r²SCAN+U run on Sr5La3Mn4W4O24 (P1) finished: effective electron mass at 13° to the a* axis = 1.3 m₀, m_e* at 20° from [1−1−1] = 1.4 m₀, m_e* at 6° from b = 4.6 m₀
r²SCAN+rVV10 run on C9H10O2 (P2_1) finished: effective electron mass at 3° to the a* axis = 2.1 m₀, m_e* along b = 3.7 m₀, electron effective mass m_e* at 3° from c = 9.2 m₀
r2SCAN run on 10H-ZnS finished: electron effective mass in the ab plane = 0.21 m₀, electron effective mass along [001] = 0.20 m₀; vs experimental value: ZnS (wurtzite, P63mc): electron mass = 0.28 m_e (in the basal plane), electron mass = 0.28 m_e (along c)
r²SCAN+rVV10 run on Tb6RhBr10 (terbium rhodium bromide) (P-1) finished: m_e* at 11° from [01−1] = 4.0 m₀, m_e* at 18° from [1−1−1] = 6.3 m₀, m_e* at 12° from [111] = 12 m₀
r²SCAN+rVV10 run on C7H8MnO7 (P3_221) finished: electron effective mass in the ab plane = 24 m₀
r2SCAN run on Na2AgF4 (sodium silver fluoride) (P2_1/c) finished: m_e* at 28° from [101] = 9.6 m₀
r2SCAN run on SrP2O6 (P2_1) finished: m_e* along b = 0.48 m₀, electron effective mass m_e* at 15° from a = 0.53 m₀, electron effective mass at 15° from the normal to the ab plane = 0.54 m₀
r²SCAN+rVV10 run on LiTlO (lithium thallium oxide) (Pmmn) finished: m_e* along b = 0.21 m₀, electron effective mass along [001] = 0.99 m₀, effective electron mass in the a direction = 1.2 m₀
r²SCAN+rVV10 run on Mg2Ga2Se5 (magnesium gallium selenide) (P-3m1) finished: electron effective mass in the ab plane = 0.14 m₀, electron effective mass along [001] = 0.25 m₀
r2SCAN run on Zr3Ni4As4 (zirconium nickel arsenide) (I-42m) finished: electron effective mass in the ab plane = 0.60 m₀, electron effective mass along [001] = 2.0 m₀
r2SCAN run on SrBi2Mo4O16 (strontium bismuth molybdenum oxide) (C2/c) finished: effective electron mass in the a direction = 1.2 m₀, m_e* along b = 6.6 m₀
r2SCAN run on Sr3Th2NpN6 (strontium thorium neptunium nitride) (C2/m) finished: m_e* along b = 0.37 m₀, electron effective mass m_e* at 8° from a = 0.38 m₀, electron effective mass at 8° from the normal to the ab plane = 0.42 m₀
r2SCAN run on BaCuHg2F8 (barium copper mercury fluoride) (P-1) finished: effective electron mass at 16° to the a* axis = 0.49 m₀, electron effective mass at 15° from the normal to the ab plane = 0.60 m₀, m_e* at 19° from b = 0.68 m₀
r2SCAN run on SrTa2O6 (strontium tantalum oxide) (P-31m) finished: electron effective mass in the ab plane = 2.1 m₀, electron effective mass along [001] = 3.3 m₀
r2SCAN run on Na2AmO2(BO3) (Cmcm) finished: m_e* along b = 6.4 m₀, effective electron mass in the a direction = 17 m₀
r2SCAN run on Sr2CaWN4 (strontium calcium tungsten nitride) (Pmn2_1) finished: electron effective mass along [001] = 0.87 m₀, effective electron mass in the a direction = 1.4 m₀, m_e* along b = 3.9 m₀
r²SCAN+rVV10 run on CsBiGeS4 (P2_1/c) finished: electron effective mass m_e* at 8° from a = 0.38 m₀, m_e* along b = 0.54 m₀, electron effective mass at 8° from the normal to the ab plane = 3.8 m₀
r2SCAN run on CaNbSbO6 (P-31c) finished: electron effective mass in the ab plane = 0.70 m₀, electron effective mass along [001] = 7.1 m₀
r2SCAN run on YAgSnS3 (yttrium silver tin sulfide) (Pnma) finished: m_e* along b = 0.43 m₀, electron effective mass along [001] = 1.2 m₀, effective electron mass in the a direction = 1.3 m₀
r2SCAN run on Ba2Sr5B4S13 (C2/c) finished: electron effective mass along [001] = 2.6 m₀, effective electron mass in the a direction = 3.5 m₀, m_e* along b = 11 m₀
r2SCAN run on Nb-Ir-In-Bi compound Nb2Ir2InBi (I-42d) finished: electron effective mass in the ab plane = 0.29 m₀, electron effective mass along [001] = 0.53 m₀
r²SCAN+rVV10 run on YGaCl4 (yttrium gallium chloride) (C2/c) finished: m_e* along b = 1.0 m₀, electron effective mass at 6° from the normal to the ab plane = 1.4 m₀, electron effective mass m_e* at 6° from a = 2.8 m₀
r²SCAN+U+rVV10 run on K2VCl4F (P4/mmm) finished: electron effective mass along [001] = 27 m₀
r2SCAN run on Pb2PdF6 (lead palladium fluoride) (Cmce) finished: effective electron mass in the a direction = 1.7 m₀, electron effective mass along [001] = 2.1 m₀, m_e* along b = 2.3 m₀